| crystal | case | method | remark | energy required to desorb both gaseous products [eV] |
|---|---|---|---|---|
| OH-functionalized amorphous SiO2 at 4.1 OH/nm² | etch step (*O)SiF3 + HF(g) + MeOH(g) → *OH + CH3OH(g) + SiF4(g) (HF breaking the last Si-O back bond, with MeOH as the proton's relay; once the site has reacted with 2 HF), Si site with initial Si-F bond lengths of 1.56, 1.57 and 1.57 Å and Si-O of 1.60 Å, cleavage of the 1.60 Å bond, 1.45 nm² surface cell | rev-vdW-DF2//r2SCAN+rVV10 | not checked against measurements; a better way to the gas may need less; one patch of a glass that a learned potential made; one site of one small amorphous model; the surface is metastable, as it has a lower form | 0.92 |